## monoclinic ZrO2, F_i–N_O center, charge -1, spin 1/2, on the O site with 3 Zr at a mean 2.09 Å, about C1 symmetry, nucleus: Zr with 6 O at 2.08 to 2.32 Å, 1 N at 2.12 Å and 1 F at 2.28 Å, 2.12 Å from the atom with the most spin
HSE results
remark: this charge is never the stable one; the sign means little, as η is near 1
⁹¹Zr quadrupole coupling constant CQ: 18.5 MHz
EFG asymmetry parameter η: 0.94